Calculated properties

| Formula | Space group | Method | Remark | Energy of mixing ΔE_mix (reference states: RbAuI3 and RbAuBr3, both in space group C2/m) [meV atom⁻¹] |
|---|---|---|---|---|
| Au1 Br2 I1 Rb1 | P-1, no. 2 | HSEsol | doubtful: it includes the strain energy of another functional's geometry | 0.693 |